DFT results

Sc₂Zn₂MgO₆ (#160) (keeping the MgZn₂In₂O₆ lattice) was studied in r2SCAN (remark: without LO-TO splitting), where its ω_max(Γ) equals 638 cm-1.